According to r2SCAN on r2SCAN+rVV10 geometries, one N2 molecule in amorphous Ga2O3 (remark: not checked against measurements; a learned potential made the glass) has a dissolution energy at the most favourable site (referenced to the free gas, negative for binding, 5-cell median) of 1.24 eV. At the r2SCAN+rVV10 level, one triplet O2 molecule in amorphous Nb2O5 network (remark: not checked against measurements; a learned potential made the glass; the search can miss sites where the gas takes an electron or reacts; in some cells counted from a lower form of the glass) shows a dissolution energy at the most favourable site (referenced to the free gas, negative for binding, 5-cell median) of -0.16 eV and an incorporation energy with zero-point correction at the most stable site (from the free gas, negative if exothermic, median over 5 cells) of -0.12 eV. According to rev-vdW-DF2 on r2SCAN+rVV10 geometries, one He atom in amorphous Y2O3 network (remark: not checked against measurements; a learned potential made the glass; in some cells counted from a lower form of the glass) has a dissolution energy at the most favourable site (referenced to the free gas, negative for binding, 5-cell median) of 0.28 eV.